Simulation summary

Q: What does optB86b-vdW on r2SCAN geometries give for dissolved Rh in Ti5Si3 (P6_3/mcm, no. 193) (Δμi ≤ 0 and vacancy E_f ≥ 0 as the only bounds on the rich limits, no limits from other compounds) (remark: not checked against measurements; this route is in doubt)?
A: The Q_int (equilibrium, Ti-rich, from the most stable site) is 1.71 eV and the Q_int (equilibrium, Si-rich, from the most stable site) is 1.99 eV.

Task: estimate the HSE06 on r2SCAN geometries result for bulk ZnTe (F-43m) in which 3.12% of the tellurium sites are occupied by iodine (impurity density 5.6×10²⁰ cm⁻³) (without spin-orbit coupling, r2SCAN+rVV10 cell size and shape kept as before doping, periodically spaced neutral dopants) (remark: this method missed its lab check).
Answer: optical bandgap increase with EF raised rigidly in the undoped host bands to give the same electron count 0.685 eV, m*e,opt of the undoped host in the RBA at matched carrier density 0.246 m_e and unscreened plasma energy of the undoped host in the rigid-band approximation at the same electron concentration 1.76 eV